Ru2Si (space group Fm-3m) by r²SCAN => ρ_calc 8.746 g/cm^3, average nearest-neighbor distance ⟨dNN⟩ 2.421 Å, lattice parameter along the a axis 5.592 Å, average distance from the Ru site to its 4 nearest neighbors 2.421 Å [expt.: Ru2Si (orthorhombic, Pnma): density 9.75 g/cm³]
Sc3In3GaN7 (space group R3m), (0001) in-plane biaxial strain of +1%, no out-of-plane cell relaxation by HSE06 => calculated smallest direct gap 2.053 eV